Calculated properties

r2SCAN+rVV10 run on NH2/NH-terminated amorphous Si3N4 (4.3 NH2/nm², 4.3 NH/nm²), reaction N-H* + IiPr → N* and (IiPr·H)* (IiPr = 1,3-diisopropylimidazol-2-ylidene), 2.33 nm² cell (remark: one patch of a glass that a learned potential made; the slab has a lower form) finished: Bader charge of the reacting N atom at the transition state = -2.19 e, Bader charge of the reacting H atom at the transition state = 0.42 e, Bader charge of the reacting C atom at the transition state = 0.87 e